Calculated properties

At the MACE-MPA-0 (machine-learned potential) level, PdCo2NiSi8 in #12 shows a mean atomic volume of 13.8 Å^3/atom.